Computed values

With OFR2, we obtain for orthorhombic W3B in Cmcm, No. 63 (remark: doubtful: it includes the strain energy of another functional's geometry) a formation energy of -0.13 eV per atom.

Calculations on V_Se^{×} (3-fold site) in tetragonal In2Se5 in I4/m, No. 87 (In-rich environment, 28 atoms per supercell) with r2SCAN yield a formation energy of 0.51 eV.